{"compound": "trigonal ZnMoB₄C₁₆N₁₆", "space_group": "No. 164", "method": "r2SCAN+rVV10", "calculated electronic band gap [eV]": 0.00}
{"compound": "tetragonal Zn₂GeSiP₄", "space_group": "No. 82", "method": "hybrid DFT (HSE06)", "calculated electronic band gap [eV]": 1.94}
{"compound": "orthorhombic LiSrAs", "space_group": "No. 62", "method": "an optimally tuned hybrid with spin-orbit coupling", "calculated electronic band gap [eV]": 1.95}
{"compound": "Pm15BiSe8O48", "space_group": "P1", "method": "DFT (r2SCAN)", "remark": "4f levels left out", "calculated electronic band gap [eV]": 3.39}
{"compound": "monoclinic Rb(O₂)₃", "space_group": "No. 15", "method": "hybrid DFT (HSE06)", "calculated electronic band gap [eV]": 1.02}
{"compound": "monoclinic BaAuO₂", "space_group": "No. 12", "method": "G0W0 with spin-orbit coupling", "calculated electronic band gap [eV]": 2.93}
{"compound": "GaSiO3", "space_group": "P-31m", "method": "DD-RSH-CAM with spin-orbit coupling", "calculated electronic band gap [eV]": 7.18}
{"compound": "orthorhombic Al₂GeO₅", "space_group": "No. 58", "method": "DFT (r2SCAN)", "calculated electronic band gap [eV]": 4.52}
{"compound": "monoclinic ZnTiTa₂O₈", "space_group": "No. 3", "method": "hybrid DFT (HSE06)", "calculated electronic band gap [eV]": 4.49}
{"compound": "monoclinic Ga₂S₃", "method": "r2SCAN+rVV10", "calculated electronic band gap [eV]": 2.47, "measured": "band gap = 3.4 eV"}
{"compound": "orthorhombic LiBiO₃", "space_group": "No. 56", "method": "hybrid DFT (HSE06)", "calculated electronic band gap [eV]": 1.70, "measured": "optical gap = 1.7 eV (diffuse reflectance)"}
{"compound": "monoclinic CsBiGeS₄", "space_group": "No. 14", "method": "hybrid DFT (HSE06)", "calculated electronic band gap [eV]": 2.58, "measured": "CsBiGeS4 (monoclinic): band gap = 2.28 eV"}
{"compound": "cubic RhIn₃₁Sb₃₂", "space_group": "No. 215", "method": "hybrid DFT (HSE06)", "calculated electronic band gap [eV]": 0.00}
{"compound": "tetragonal KAg₁₆Cu₇P₈S₃₂", "space_group": "No. 82", "method": "r2SCANh", "calculated electronic band gap [eV]": 2.15}
{"compound": "trigonal Mn₃Nb₆O₁₁", "space_group": "No. 164", "method": "hybrid DFT (HSE06)", "calculated electronic band gap [eV]": 1.23}
{"compound": "trigonal Pb₅Bi₂S₈", "space_group": "No. 164", "method": "G0W0 with spin-orbit coupling", "calculated electronic band gap [eV]": 0.68}